DFT results

crystal	space group	case	theory	remark	result
spinel cobalt ferrite	Fd-3m	-	DFT-PBEsol	-	mean density of states in a window of roughly ±0.4 eV centred on EF 0.802 states/eV per atom; spin polarization ratio near the Fermi energy -93.22 %; maximum site-projected spin moment 2.193 μB
Co3PdNi4	C2/m	biaxially strained by -2% in the (100) plane	EAM (force field)	-	atomic volume 11.4 A^3/atom
Sr2CoB2O6	C2/m	+3% biaxial strain in the (001) plane	vdW-DF	doubtful: the run may have ended in a false, metastable or unconverged electronic or spin state	mean density of states in a window of roughly ±0.4 eV centred on EF 0.327 states/eV per atom; spin polarization ratio near the Fermi energy -95.09 %
TiZnMg2	P4/mmm	-	SevenNet-l3i5 (machine-learned potential)	without LO-TO splitting	top zone-centre optical mode 287 cm^-1